Calculations on CHC(CF3)O adsorbed on Ru(0001) with RPBE//rev-vdW-DF2 (remark: the same calculation in rev-vdW-DF2 missed its lab check) yield a formation energy w.r.t. CH₄(g) + H₂O(g) + HF(g) + H₂(g) of 6.08 eV.